DFT results

| compound | system | theory | remark | result |
|---|---|---|---|---|
| the reaction CH2NH2* → CHNH2* + H* on Si-terminated CoSi2(111) | - | rev-vdW-DF2 | not checked against measurements | ΔE_rxn (species adsorbed separately) 0.07 eV |
| dried amorphous SiO2, with strained, exposed Si and 1.4 free OH per nm² | reaction O-H* + GeCl4 → O-GeCl3* + HCl, 1.45 nm² cell | optB88-vdW//r2SCAN+rVV10 | not checked against measurements; one patch of a glass that a learned potential made; the slab has a lower form | energy of the adsorbed products relative to the separated reactants -0.49 eV; reaction energy between isolated reactants and isolated products -0.17 eV; desorption energy of the gaseous by-product 0.33 eV |
| the reaction Al(hfac)I2* → AlI2* + hfac* on Al-terminated θ-CuAl2(001) | hfac: hexafluoroacetylacetonate | optB88-vdW//rev-vdW-DF2 | this method puts whole depositions too far uphill; an adsorbate has partly split; the surface itself rearranges | ΔE_rxn (species adsorbed separately) -0.26 eV |
| Si(100)-(2×1), with one F on each dimer atom | etch step F(g) → F (on its neighbour Si), with the surface's Si-Si parted (the first reaction of F• near the Ge-Si back bond of (*Si)2GeF2; once the site has reacted with 1 F2; Ge in place of the reacting Si atom), 1.18 nm² cell | rev-vdW-DF2//r2SCAN+rVV10 | not checked against measurements | reaction energy from the separated reactants to the product -3.42 eV |
| dissociation of adsorbed SiH3OC(CH3)(CHC(CH3)(O)) into adsorbed SiH2OC(CH3)(CHC(CH3)(O)) and an adsorbed H atom on the (111) surface of Ni | - | optB88-vdW//rev-vdW-DF2 | not checked against measurements; a lower, chelated state may have been missed | ΔE_rxn (species adsorbed separately) -2.02 eV |
| clean (0001) surface of ruthenium | reaction Ru(PhEt)(Et-chd) → Ru(PhEt)* + Et-chd* (Ru(PhEt)(Et-chd) = (1-ethyl-1,4-cyclohexadiene)(ethylbenzene)ruthenium) at a full inhibitor layer of bis(dimethylamino)dimethylsilane (bound by SiMe2(NMe2)2 → SiC6H17N2* + ½ H2; 1.9 per nm²), surface cell area 1.57 nm² | r2SCAN+rVV10 | not checked against measurements; a spectator ligand has slipped on or left its metal; the inhibitors move aside, over an unknown barrier | energy of the adsorbed products relative to the separated reactants -0.38 eV |
| β-Si3N4(0001) surface terminated with 6.0 OH nm⁻² and 6.0 NH nm⁻² | reaction Ru(acac)2(CO)2 → Ru(acac)2(CO)* + CO (Ru(acac)2(CO)2 = bis(acetylacetonato)dicarbonylruthenium), surface cell area 1.50 nm² | ωB97M-V//r2SCAN+rVV10 | not checked against measurements; the slab has a lower form | energy of the adsorbed products relative to the separated reactants -0.29 eV; reaction energy between isolated reactants and isolated products -0.08 eV; desorption energy of the gaseous by-product 0.21 eV |
| C2 dissociation (C2* → 2 C*) over Mo(321) | - | rev-vdW-DF2 | not checked against measurements | ΔE_rxn (species adsorbed separately) 0.30 eV |
| decomposition of adsorbed CH3N(CH)CCH to adsorbed CH3NCCH and adsorbed CH on Al/Co-terminated CoAl(110) | - | rev-vdW-DF2 | not checked against measurements | ΔE_rxn (species adsorbed separately) -0.14 eV |
| the reaction HCN* → CN* + H* on Si-terminated hexagonal MoSi2(10-11) | - | r2SCAN+rVV10//rev-vdW-DF2 | not checked against measurements; the surface itself rearranges | ΔE_rxn (species adsorbed separately) 0.26 eV |
| decomposition of adsorbed CoO(Me-amd) to adsorbed Co(Me-amd) and adsorbed O on cobalt (0001) | Me-amd: N,N'-dimethylacetamidinate | rev-vdW-DF2 | this method puts whole depositions too far uphill | ΔE_rxn (species adsorbed separately) 0.17 eV |
| reaction Rh(CH2CHCHCH2)* + O* → Rh(CH2CHCHCH)* + OH* on the Rh(111) surface | - | RPBE//rev-vdW-DF2 | this method puts whole depositions too far uphill | ΔE_rxn (species adsorbed separately) 0.40 eV |
| decomposition of adsorbed Al(CH3)2Cl to adsorbed Al(CH3)Cl and adsorbed CH3 on Al/Ni-terminated NiAl(110) | - | RPBE//rev-vdW-DF2 | this method puts whole depositions too far uphill | ΔE_rxn (species adsorbed separately) 0.16 eV |
| the reaction CH2OH* → CHOH* + H* on Sc/Si-terminated ScSi(010) (axes c < a < b) | - | r2SCAN+rVV10//rev-vdW-DF2 | not checked against measurements | ΔE_rxn (species adsorbed separately) 0.76 eV |
| bond scission of adsorbed SiHCH3 that gives SiCH3* and H* on copper (111) | - | optB88-vdW//rev-vdW-DF2 | not checked against measurements | ΔE_rxn (species adsorbed separately) -0.04 eV |
| bare C54-TiSi2(001) slab | reaction HfCp2Me2 → Hf(C5H5)2Me* + Me* (with further changes of bonds; HfCp2Me2 = bis(cyclopentadienyl)dimethylhafnium), surface cell area 1.57 nm² | r2SCAN+rVV10 | not checked against measurements; other bonds change too; the slab has a lower form | energy of the adsorbed products relative to the separated reactants -1.21 eV |
| reaction between surface-bound TaNBr4 and one hydrogen adatom to give TaNBr3 and HBr, both adsorbed, on the N-terminated (10-11) face of epsilon-phase TaN | - | rev-vdW-DF2 | this method puts whole depositions too far uphill | ΔE_rxn (species adsorbed separately) 1.38 eV |
| bare (100) face of TiN | reaction MoCl5 → MoCl4* + Cl*, surface cell area 1.16 nm² | r2SCAN+rVV10 | not checked against measurements | energy of the adsorbed products relative to the separated reactants -6.79 eV |
| non-crystalline SiCN hydrogenated to 39 at.% H (cell formula Si36N22C28H54) | reaction Si-N + HF → Si-F + H-N of one molecule with one Si-N bond, single representative site, Si-N length 1.72 Å, attacked Si coordination 3 N + 1 C, leaving N coordination 1 H + 2 Si, angles at N of 118 and 128 deg to the bond | r2SCAN on r2SCAN+rVV10 geometries | the same calculation in r2SCAN+rVV10 missed its lab check on reaction energies; the glass is a bond-switching model | ΔrE relative to the infinitely separated molecule and glass, negative if exoergic -0.32 eV |
| decomposition of adsorbed Al(CH2CHCH2)I2 to adsorbed AlI2 and adsorbed CH2CHCH2 on Al/Ir-terminated IrAl(110) | - | optB88-vdW//rev-vdW-DF2 | this method puts whole depositions too far uphill | ΔE_rxn (species adsorbed separately) 0.03 eV |
| amorphous HfO2 surface bearing 6.7 OH groups per nm² | reaction O-H* + Hf(NMe2)4 → O-Hf(NMe2)3* + HNMe2 (Hf(NMe2)4 = tetrakis(dimethylamido)hafnium) at a full inhibitor layer of aniline (bound by aniline + OH* → C6H6N* + H2O; 4.2 per nm²), less one molecule per cell,, surface cell area 1.19 nm² | ωB97M-V//r2SCAN+rVV10 | not checked against measurements; a surface atom is drawn up, over an unknown barrier; one patch of a glass that a learned potential made | energy of the adsorbed products relative to the separated reactants -0.99 eV; reaction energy between isolated reactants and isolated products -0.22 eV |
| the reaction Al(N(CH3)2)2(CH3)* → Al(N(CH3)2)(CH3)* + N(CH3)2* on Al-terminated γ-TiAl(110) | - | optB88-vdW//rev-vdW-DF2 | this method puts whole depositions too far uphill | ΔE_rxn (species adsorbed separately) 0.14 eV |
| GaN(10-10) clean surface | reaction In (adatom) + Ga (top layer) → In (top layer) + Ga (adatom) (an adatom's exchange into the top layer), 1.32 nm² supercell | HSE06-D3(BJ)//r2SCAN+rVV10 | not checked against measurements | reaction energy 0.87 eV |
| amorphous Al2O3 with 7.2 OH per nm² | reaction O-H* + CoCp(CO)2 → O-Co(CO)2* + CpH (CoCp(CO)2 = dicarbonyl(cyclopentadienyl)cobalt), 1.11 nm² cell | HSE06-D3(BJ)//r2SCAN+rVV10 | not checked against measurements; one patch of a glass that a learned potential made; the slab has a lower form | energy of the adsorbed products relative to the separated reactants -0.08 eV; reaction energy between isolated reactants and isolated products 0.16 eV; desorption energy of the gaseous by-product 0.24 eV |